Mn2Cr6Co (Immm) was studied in MACE-MPA-0 (machine-learned potential) (remark: doubtful: the cell and its end members may not have kept one structure), where its mixing enthalpy with respect to I4/mmm Mn8Co and I4/mmm Cr8Co equals 40.92 meV/atom.